{"compound": "Co(SO₄)F", "space_group": "P1̄, no. 2", "method": "r2SCAN+U", "highest phonon frequency ω_max [cm⁻¹]": 1220, "zone-center wavenumber ν_LO of the highest longitudinal mode [cm⁻¹]": 1212, "average phonon frequency ⟨ω⟩ [cm⁻¹]": 466, "Debye temperature from the mean phonon frequency [K]": 895, "largest frequency gap in the phonon band structure [cm⁻¹]": 330, "zero-point energy correction [meV per atom]": 86.7}